DFT results

| Formula | Case | Functional | Vacuum work function [eV] |
|---|---|---|---|
| NbSe2 (niobium selenide) | ultrathin sheet | PBE | 4.91 |